Zn2OS (I-42d) by r²SCAN -> magnetic moment 0.00 μB/atom
ThSi (Pnma) by r²SCAN -> magnetic moment 0.00 μB/atom
NiSc2O5 (P-1) by r2SCAN+U -> magnetic moment 0.00 μB/atom
Ba4Mn6BiSbAs6 (P4mm) by r²SCAN -> magnetic moment 0.00 μB/atom
MnWSiS6 (P3m1) by r2SCAN+rVV10 -> magnetic moment 0.00 μB/atom
ScMn7Co16Si8 (Fm-3m) by r²SCAN -> magnetic moment 1.12 μB/atom
CoSbO2(PO4) (P2/c) by r2SCAN+U+rVV10 -> magnetic moment 0.00 μB/atom
ordered Cd0.5Zn0.5S (Pmn21) by HSE06 -> magnetic moment 0.00 μB/atom
WOI2 (R-3) by r2SCAN+rVV10 (remark: the magnetic order is undecided) -> magnetic moment 0.08 μB/atom
Ca3Co2O5 (C2) by r2SCAN+U -> magnetic moment 0.00 μB/atom
MgCd2FeSn2O8 (C2) by r2SCAN+U -> magnetic moment 0.00 μB/atom
CrHf3N5 (Cm) by r²SCAN -> magnetic moment 0.00 μB/atom
ScCoNi3As4 (P63/mmc) by r2SCAN+rVV10 -> magnetic moment 0.00 μB/atom
MnSc2O4(OH) (P1) by r2SCAN+rVV10 (remark: the magnetic order is undecided) -> magnetic moment 0.00 μB/atom
Ni2Al2O5 (Pmma) by r2SCAN+U+rVV10 -> magnetic moment 0.00 μB/atom
CuSi (P63/mmc) by r²SCAN -> magnetic moment 0.00 μB/atom